Simulation summary

| Formula | System | Method | Remark | Result |
|---|---|---|---|---|
| surface decomposition of SiHI2* to SiHI* + I* on the Si termination of NbSi2(10-12) | - | optB88-vdW//rev-vdW-DF2 | not checked against measurements | ΔrE for separately adsorbed species -0.69 eV |
| diamond cubic Si | interstitial Sc atom (Sc_i), charge +1, spin 1, about C3v symmetry, nucleus: Sc with 10 Si at 2.50 to 2.82 Å, part of the defect and with the most spin | hybrid DFT (HSE06) | transition-metal guests' couplings missed their lab check; the ground state is unsure; the orbital term is left out, and may be large | ⁴⁵Sc isotropic hfc constant -16.6 MHz; axial ⁴⁵Sc HFC parameter b (A∥ = A_iso + 2b) -3.98 MHz |